stannite Ag2CdGeSe4 (space group I-42m), (100) surface, 8.8 Å film; HSE06 hybrid DFT; electron affinity χ: 4.92 eV
ScAl$_{3}$C$_{3}$ (space group P6$_{3}$/mmc), hafnium substituting for scandium (Hf$_{Sc}$), 1 in 6; DFT (PBEsol); computed occupied-unoccupied gap: 0.000 eV
WMo$_{11}$ (space group Immm), neutral molybdenum vacancy (V$_{Mo}$) (site 3 of 5), 24-atom cell; mBEEF; density of states within about 0.4 eV of the Fermi energy: 0.660 states/eV per atom
LaNbSi$_{3}$ (space group P6$_{3}$/mmc), (11$\bar{2}$0) surface, 9.3 Å film; DFT (PBEsol); E$_{surf}$: 1.81 J m-2